Calculated properties

DFT (r2SCAN) gives monoclinic ordered Zn0.5Cd0.5CN2 in P2/m a formation energy referenced to the R-3m phases of CdCN2 and ZnCN2 of 19.04 meV/atom.